TiZrAs [I4/mmm, No. 139] (15 GPa) was studied in HSE, where its lowest zone-center optical phonon frequency (negative if imaginary) equals 132.5 1/cm.